Computed values

YReB4 (Pbam, #55), r2SCAN-optimized geometry with lattice parameters c < a < b by HSE06 + Boltzmann transport with a constant mean free path (remark: the same calculation in r2SCAN missed its lab check; the mean Hall coefficient's sign depends on the scattering that is assumed) -> ordinary RH at 295 K (H ∥ a, low-field limit, negative if electron-like) -9.08 ×10⁻¹⁰ m³/C, ordinary Hall coefficient for B ∥ b and ωcτ ≪ 1 at 295 K (RH < 0 for electrons) -0.754 ×10⁻¹⁰ m³/C, RH (ordinary, B → 0, B ∥ c, T = 295 K, negative if electron-like) -12.1 ×10⁻¹⁰ m³/C, 295 K ordinary Hall coeff. (low field, avg. over directions, − for electrons, + for holes) -7.30 ×10⁻¹⁰ m³/C